Calculated properties

Calculations on Cs3ReO4 (Imm2) with r2SCAN yield a harmonic mean of the directional hole effective masses of 3.075 m₀.